Computed values

## MnCoSn (space group P63/mmc)
PBEsol results
net magnetic moment: 1.14 μB/atom
measured: saturation moment per atom = 0.7 μB (Ni2In type)

## Fe₂CoCu (space group Pmmm, #47), (110) surface, 8.3 Å film
revPBE results
net magnetic moment: 1.75 μB/atom

## LaMnSi₂ (space group Cmcm, #63), (001) surface, 4.0 Å film
PBE results
net magnetic moment: 0.90 μB/atom

## LiGaVS₄ (space group Imma, #74)
PBEsol results
net magnetic moment: 0.14 μB/atom

## Ag, slab model of the (0001) surface, about 14 Å thick, with Ti for the outermost Ag
WC results
net magnetic moment: 0.30 μB/atom

## Mn₂P₂As₃Cl₃ (space group P31m, #157)
r²SCAN+rVV10 results
net magnetic moment: 0.89 μB/atom

## Mn3Zn2Al (space group P4/mmm), (110) surface, 7.8 Å film
PBE results
net magnetic moment: 1.54 μB/atom

## Cs₃V₂CrF₁₂ (space group Amm2, #38)
LDA results
net magnetic moment: 0.39 μB/atom

## FeNiI₄ (space group P2₁/m, #11), nanosheet, 1 layer
rVV10 results
net magnetic moment: 1.00 μB/atom

## MnVBi₂ (space group P3̄m1, #164), (112̄0) surface, 6.3 Å film
PBE results
net magnetic moment: 1.43 μB/atom

## CoMn (space group Pm3̄m, #221), (110) surface, 6.0 Å film
PBE results
net magnetic moment: 1.95 μB/atom

## tetrataenite (NiFe), (101) surface, 8.1 Å film
PBEsol results
net magnetic moment: 1.66 μB/atom

## YNi2Pt3 (space group Cmmm)
LDA results
net magnetic moment: 0.00 μB/atom

## RhCo (space group Pmmn, #59), (100) surface, 7.8 Å film
r2SCAN results
net magnetic moment: 1.53 μB/atom

## LiLa2RuO6 (space group P21/c), (010) surface, 11.6 Å film
optB88-vdW results
remark: not the ground state
net magnetic moment: 0.30 μB/atom

## RuCoSi₂ (space group P2₁, #4)
PBE results
net magnetic moment: 0.22 μB/atom